amorphous SiO2 with 4.1×10¹⁴ OH/cm², reaction Ru(chd)(CO)3 → Ru(chd)(CO)2* + CO (Ru(chd)(CO)3 = tricarbonyl(1,3-cyclohexadiene)ruthenium) at a full inhibitor layer of bis(dimethylamino)dimethylsilane (bound by SiMe2(NMe2)2 + H* → SiC4H12N* + C2H7N; 2.1 per nm²), cell footprint 1.45 nm², gas pressure set to 10 Pa
functional: transition-state theory on rev-vdW-DF2//r2SCAN+rVV10
remark: not checked against measurements; one patch of a glass that a learned potential made; the slab has a lower form; with estimated vibrations
log10 of net reaction events per site per second at 150 °C, disregarding competing reactions: -21.3
log10 of net reaction events per site per second at 250 °C, disregarding competing reactions: -17.3
log10 of net reaction events per site per second at 350 °C, disregarding competing reactions: -14.6